First-principles data

formula	system	theory	remark	result
clean (110) facet of Mo	H2O adsorbed on a full inhibitor layer of butanal (bound by butanal → C4H7O* + ½ H2; 5.9 per nm²), 1.54 nm² cell, gas at 10 Pa	transition-state theory on optB88-vdW//r²SCAN+rVV10	r2SCAN+rVV10 missed its lab check on layers' densities and losses; the reference surface relaxed to a lower form	base-10 logarithm of the equilibrium fractional coverage of the intact adsorbate at 250 °C, without reactions -9.9
amorphous HfO2 with 6.7 OH per nm²	tetrakis(dimethylamido)hafnium adsorbed on a full inhibitor layer of trimethoxy(phenyl)silane (bound by SiPh(OMe)3 + H* → SiC8H11O2* + CH4O; 2.5 per nm²), 1.19 nm² cell, gas at 10 Pa	transition-state theory on ωB97M-V//r²SCAN+rVV10	not checked against measurements; one patch of a glass that a learned potential made; with estimated vibrations	base-10 logarithm of the equilibrium fractional coverage of the intact adsorbate at 250 °C, without reactions -6.6
amorphous Si3N4 with F and NH surface densities of 4.3 and 4.3 nm⁻², respectively	tricarbonyl(trimethylenemethane)ruthenium adsorbed, 1.16 nm² cell, gas at 10 Pa	transition-state theory on optB88-vdW//r²SCAN+rVV10	not checked against measurements; one patch of a glass that a learned potential made; the slab has a lower form	base-10 logarithm of the equilibrium fractional coverage of the intact adsorbate at 250 °C, without reactions -6.1
methylated a-SiO2 (SiOCH model) with 2.8 Si-CH3 and 1.4 OH per nm²	methoxytrimethylsilane adsorbed, 1.45 nm² cell, gas at 10 Pa	transition-state theory on ωB97M-V//r²SCAN+rVV10	not checked against measurements; one patch of a glass that a learned potential made; the slab may have a lower form	base-10 logarithm of the equilibrium fractional coverage of the intact adsorbate at 250 °C, without reactions -6.1
clean (0001) facet of Ru	bis(ethylcyclopentadienyl)ruthenium adsorbed on a full inhibitor layer of diethyl disulfide (bound by Et2S2 → 2 C2H5S*; 2.5 per nm²), 1.57 nm² cell, gas at 10 Pa	transition-state theory on r²SCAN+rVV10	not checked against measurements; with estimated vibrations	base-10 logarithm of the equilibrium fractional coverage of the intact adsorbate at 250 °C, without reactions -9.4
a-Al2O3 slab with 7.2 surface OH per nm²	tetrakis(dimethylamido)zirconium adsorbed, 1.11 nm² cell, gas at 10 Pa	transition-state theory on ωB97M-V//r²SCAN+rVV10	not checked against measurements; crowded by its periodic images; includes a surface proton's move; one patch of a glass that a learned potential made; the slab has a lower form	base-10 logarithm of the equilibrium fractional coverage of the intact adsorbate at 250 °C, without reactions 0.0
clean (111) facet of Pt	HfCl4 adsorbed on a full inhibitor layer of (dimethylamino)trimethylsilane (bound by SiMe3(NMe2) → SiC5H14N* + ½ H2; 1.8 per nm²), less one molecule per cell,, 1.67 nm² cell, gas at 10 Pa	transition-state theory on rev-vdW-DF2//r²SCAN+rVV10	not checked against measurements; with estimated vibrations	base-10 logarithm of the equilibrium fractional coverage of the intact adsorbate at 250 °C, without reactions 0.0
bare TiN(100) surface	MoOF4 adsorbed on a full inhibitor layer of butanethiol (bound by BuSH → C4H9S* + ½ H2; 5.6 per nm²), 1.78 nm² cell, gas at 10 Pa	transition-state theory on optB88-vdW//r²SCAN+rVV10	not checked against measurements; its electronic state is in doubt; the adsorbed precursor is ionized, so this holds only at about one per cell; the reference layer relaxed to a lower form; with estimated vibrations	base-10 logarithm of the equilibrium fractional coverage of the intact adsorbate at 400 °C, without reactions -7.3
bare W(110)	Mo(CO)6 adsorbed on a full inhibitor layer of pyridine (bound by pyridine → C5H4N* + ½ H2; 4.7 per nm²), 1.48 nm² cell, gas at 10 Pa	transition-state theory on optB88-vdW//r²SCAN+rVV10	not checked against measurements; with estimated vibrations	base-10 logarithm of the equilibrium fractional coverage of the intact adsorbate at 250 °C, without reactions -8.1
clean (111) facet of Cu	tricarbonyl(trimethylenemethane)ruthenium adsorbed on a full inhibitor layer of methanesulfonic acid (bound by MeSO3H → CH3SO3* + ½ H2; 5.4 per nm²), 1.48 nm² cell, gas at 10 Pa	transition-state theory on rev-vdW-DF2//r²SCAN+rVV10	not checked against measurements; the reference layer relaxed to a lower form; with estimated vibrations	base-10 logarithm of the equilibrium fractional coverage of the intact adsorbate at 250 °C, without reactions -10.5
model native oxide of Cu: Cu2O(100), bridging OH coverage 5.6 per nm²	tetrakis(ethylmethylamido)hafnium adsorbed, 1.43 nm² cell, gas at 10 Pa	transition-state theory on HSE06-D3(BJ)//r²SCAN+rVV10	not checked against measurements	base-10 logarithm of the equilibrium fractional coverage of the intact adsorbate at 250 °C, without reactions -2.9
bare C54-phase TiSi2(001)	HfCl4 adsorbed on a full inhibitor layer of ethanol (bound by EtOH → C2H5O* + H*; 5.1 per nm²), 1.57 nm² cell, gas at 10 Pa	transition-state theory on optB88-vdW//r²SCAN+rVV10	not checked against measurements; the slab has a lower form; with estimated vibrations	base-10 logarithm of the equilibrium fractional coverage of the intact adsorbate at 250 °C, without reactions -9.0
clean (0001) facet of Co	HfCl4 adsorbed on a full inhibitor layer of butanal (bound by butanal → C4H7O* + ½ H2; 6.1 per nm²), less one molecule per cell,, 1.47 nm² cell, gas at 10 Pa	transition-state theory on rev-vdW-DF2//r²SCAN+rVV10	not checked against measurements; the reference layer relaxed to a lower form; with estimated vibrations	base-10 logarithm of the equilibrium fractional coverage of the intact adsorbate at 250 °C, without reactions -11.9
OH-terminated wz-CoO(0001), 5.7 bridge-bonded OH per nm², a model for cobalt's native oxide	H2O adsorbed on a full inhibitor layer of acetylacetone (enol) (bound by Hacac + OH* → C5H7O2* + H2O; 2.8 per nm²), 1.40 nm² cell, gas at 10 Pa	transition-state theory on r²SCAN+rVV10	this method missed its lab check on layers' densities and losses; includes a rearrangement of the surface	base-10 logarithm of the equilibrium fractional coverage of the intact adsorbate at 250 °C, without reactions -2.9
a-Ta2O5 slab with 4.7 surface OH per nm²	tris(acetylacetonato)ruthenium adsorbed, 1.27 nm² cell, gas at 10 Pa	transition-state theory on rev-vdW-DF2//r²SCAN+rVV10	not checked against measurements; crowded by its periodic images; one patch of a glass that a learned potential made; the slab has a lower form	base-10 logarithm of the equilibrium fractional coverage of the intact adsorbate at 250 °C, without reactions -2.4
hydroxylated monoclinic ZrO2(-111) with 4.5 bridging OH nm⁻²	tetrakis(dimethylamido)molybdenum adsorbed, 1.33 nm² cell, gas at 10 Pa	transition-state theory on optB88-vdW//r²SCAN+rVV10	not checked against measurements; includes a rearrangement of the surface	base-10 logarithm of the equilibrium fractional coverage of the intact adsorbate at 250 °C, without reactions -6.6